| Crystal | Symmetry | System | Functional | Remark | Result |
|---|---|---|---|---|---|
| an extra Al atom in amorphous GeO2 | - | mean over cells' lowest sites | PBEsol on r2SCAN geometries | not checked against measurements; a learned potential made the glass | transition level (+/3+) above E_v 0.74 eV |
| monoclinic HfO2 | P21/c | Ir on Hf's site, net spin 3 μB at charge +2 and 2 μB at charge +1, in a metastable form at charge +1 | HSE | the spin is unsure | double donor level (+/2+) above E_v 0.90 eV; double donor level (+/2+) below E_c 4.82 eV |
| interstitial S inside the layer of free-standing monolayer GaS | - | - | dielectric-dependent range-separated hybrid r2SCAN | the defect holds the carrier little better than the perfect sheet does; a charge is only barely stable; such values missed their lab check | transition level (0/2+) above E_v 0.43 eV; transition level (0/2+) below E_c 3.87 eV; ε(+2/0) vs. vacuum -6.91 eV |
| hafnon (HfSiO₄) | - | Sn dopant on a Hf site (Sn_{Hf}) | G₀W₀@r2SCAN + r2SCAN relaxation energies | the host's gap may be too narrow; not converged with the cell's size; not checked against measurements | transition level (2-/0) above E_v 5.33 eV |
| substitutional Ag on the Se site in freestanding 2H-WSe₂ monolayer | - | - | r2SCAN+rVV10 with spin–orbit coupling | such values missed their lab check | donor level (0/+) above E_v 0.32 eV; donor level (0/+) below E_c 1.09 eV; ε(+1/0) vs. vacuum -4.77 eV; acceptor level (-/0) above E_v 1.29 eV; acceptor level (-/0) below E_c 0.12 eV; ε(0/-1) vs. vacuum -3.80 eV |
| beta-Ga₂O₃ | C2/m, #12 | W dopant on a Ga site (W_{Ga}), gallium site having 6 oxygen neighbours, mean distance 2.00 Å, excess of spin-up over spin-down worth 0 μB at charge +3 and 1 μB at charge +2 | HSE | - | triple donor level (2+/3+) above E_v 1.96 eV; triple donor level (2+/3+) below E_c 2.25 eV |
| 4H-SiC | - | Ru dopant on a C site (Ru_{C}), at the 2a Wyckoff position with 4 Si nearest neighbours, average distance 1.89 Å | r2SCAN with HSE06 band edges | less sure for a partly filled d or f shell; a charge may not be stable; an unsure finite-size correction; the host's gap may be too narrow | triple donor level (2+/3+) above E_v 0.09 eV; triple donor level (2+/3+) below E_c 3.05 eV |
| zincblende CdS | - | Sb dopant on a Cd site (Sb_{Cd}) | DD-RSH-CAM + a hydrogenic model with r2SCAN's band mass | - | donor level (0/+) above E_v 2.65 eV; donor level (0/+) below E_c 0.03 eV |
| baddeleyite (ZrO₂) | - | Mn dopant on a Zr site (Mn_{Zr}), energetically preferred configuration in each charge state | DD-r2SCAN | not checked against measurements | double acceptor level (2-/-) above E_v 3.10 eV; pressure coefficient of ε(-1/-2) − E_V 28 meV/GPa; pressure coefficient of the (-1/-2) transition level relative to the conduction band, as depth below the CBM -27 meV/GPa |
| GaN | - | O-Ge pair (O_{N}–Ge_{Ga}), energetically preferred configuration in each charge state | DD-r2SCAN | the pair may not be bound; its two charges lie on unlike sites or axes; not checked against measurements | transition level (0/2+) above E_v 2.88 eV; pressure coefficient of ε(+2/0) − E_V 10 meV/GPa; pressure coefficient of the (+2/0) transition level relative to the conduction band, as depth below the CBM 27 meV/GPa |
| C | Fd-3m | interstitial Li | r2SCAN with HSE06 band edges | the carriers may be the host's own; a lower state may be missing; the host's gap may be too narrow | donor level (0/+) above E_v 4.59 eV; donor level (0/+) below E_c 0.71 eV |
| Mo substituting for Te beside an empty Te site in the other Te sublayer of an unsupported 2H-MoTe₂ monolayer | - | - | r2SCAN+rVV10 | such values missed their lab check | acceptor level (-/0) above E_v 0.92 eV; acceptor level (-/0) below E_c 0.26 eV; ε(0/-1) vs. vacuum -4.16 eV; double acceptor level (2-/-) above E_v 1.34 eV; double acceptor level (2-/-) below E_c -0.17 eV; ε(-1/-2) vs. vacuum -3.73 eV |
| vacancy of S beside a vacancy of S in the same plane in free-standing monolayer WSSe (Janus 2H) | - | - | r2SCAN+rVV10 with spin–orbit coupling | such values missed their lab check | acceptor level (-/0) above E_v 1.39 eV; acceptor level (-/0) below E_c 0.19 eV; ε(0/-1) vs. vacuum -4.04 eV |
| substitutional Au on the S site in freestanding 2H-MoS₂ monolayer | - | - | r2SCAN+rVV10 | such values missed their lab check | donor level (0/+) above E_v 0.71 eV; donor level (0/+) below E_c 1.06 eV; ε(+1/0) vs. vacuum -5.45 eV; acceptor level (-/0) above E_v 1.64 eV; acceptor level (-/0) below E_c 0.13 eV; ε(0/-1) vs. vacuum -4.52 eV |
| rhombohedral AlF₃ | - | Sb dopant on an Al site (Sb_{Al}) | HSE | a charge may not be stable; the host's gap may be too narrow | double donor level (+/2+) above E_v 3.98 eV; double donor level (+/2+) below E_c 6.55 eV; donor level (0/+) above E_v 4.07 eV; donor level (0/+) below E_c 6.46 eV; triple acceptor level (3-/2-) above E_v 10.46 eV; triple acceptor level (3-/2-) below E_c 0.07 eV |
| ferroelectric LiNbO3 | R3c | Ru on Li's site | HSE | less sure for a partly filled d or f shell; a charge may not be stable; an unsure finite-size correction; the carriers may be the host's own; the host's gap is unsure | transition level (6+/7+) above E_v 0.19 eV; transition level (6+/7+) below E_c 5.04 eV |